1. tetragonal Pd9MnHf2 (No. 123): r2SCAN 5d orbital population per Hf atom (occupied states) 2.7, centre of gravity of the occupied Hf 5d states with respect to the Fermi energy -3.19 eV, 3d orbital population per Mn atom (occupied states) 5.4, centre of gravity of the occupied Mn 3d states with respect to the Fermi energy -2.95 eV, 4d orbital population per Pd atom (occupied states) 9.3, centre of gravity of the occupied Pd 4d states with respect to the Fermi energy -2.93 eV
2. orthorhombic SnIn2As3 (No. 44): r²SCAN+rVV10 CIE 1976 lightness 67, CIE a* -3, CIE b* 0.00, chroma C* 3
3. tetragonal In4Y3Ge (No. 140): r2SCAN indium electric field gradient (V_zz) 4.77 ×10²¹ V/m², EFG asymmetry parameter η at the In site 0.84, In NQCC (absolute value) 89.1 MHz, highest pure quadrupole resonance frequency of indium 14.0 MHz, germanium electric field gradient (V_zz) -2.13 ×10²¹ V/m², EFG asymmetry parameter η at the Ge site 0.00
4. Hf2PdZn6 (P-3m1): r2SCAN 5d orbital population per Hf atom (occupied states) 3.6, centre of gravity of the occupied Hf 5d states with respect to the Fermi energy -1.96 eV, 4d orbital population per Pd atom (occupied states) 9.4, centre of gravity of the occupied Pd 4d states with respect to the Fermi energy -3.65 eV, 3d orbital population per Zn atom (occupied states) 9.9, centre of gravity of the occupied Zn 3d states with respect to the Fermi energy -7.59 eV